{"compound": "W2GaC", "space_group": "P63/mmc", "method": "MS1", "formation energy [eV atom⁻¹]": 0.2}
{"compound": "ordered Sn₀.₁₂₅Si₀.₃₇₅Ge₀.₅", "space_group": "#156", "method": "GGA-PBEsol", "formation energy [eV atom⁻¹]": 0.1}
{"compound": "SrGaP", "space_group": "#129", "method": "OFR2", "remark": "doubtful: it includes the strain energy of another functional's geometry", "formation energy [eV atom⁻¹]": -0.7}
{"compound": "BaAg₂Pb₂", "space_group": "#139", "method": "rev-vdW-DF2", "formation energy [eV atom⁻¹]": -0.2}